CaAg (Cmcm), (001) surface, 4.7 Å film by WC -> calculated band-gap energy 0.0 eV
YCl3 (C2/m, monoclinic), 2D sheet, 1-layer by r2SCAN+D3(BJ) -> ionization potential (IP) 8.7 eV
Al2SeS (P-6m2, hexagonal), neutral Al vacancy defect (VAl) (next to 1 Al and 3 S), +1.5% biaxial strain in the (0001) plane of the ordered structure, 32-atom supercell, referenced to the pure elements by PBE+D3 (remark: doubtful: it includes the strain energy of another functional's geometry) -> defect formation energy 2.8 eV
Ge2Si (Imma, orthorhombic), As incorporated on the Ge sublattice (AsGe) (next to 4 Ge), 1 of 20 replaced by PW91 (remark: doubtful: it includes the strain energy of another functional's geometry) -> substitution energy E_sub 0.6 eV
LiF, (110) face, 21.3 Å thick film by PBEsol -> ionization potential (IP) 7.2 eV; vs lab value: LiF (Fm-3m): ionisation energy = 12.3 eV (approximate; called work function, vacuum level to valence band top)
chalcopyrite CuGaSe2, (110) face, 8.0 Å thick film by PET-MAD-S 1.6+D3(BJ) (machine-learned potential) -> surface energy σ 0.6 J m⁻²
MgZnTe2 (R3m, rhombohedral), (11-20) face, 4.4 Å thick film by HSE06@PBE -> calculated band-gap energy 3.4 eV
ZrGeSi4N8 (F-43m, cubic) by revPBE (remark: doubtful: it includes the strain energy of another functional's geometry) -> formation energy referenced to the Fd-3m phases of GeSi2N4 and ZrSi2N4 16.74 meV atom⁻¹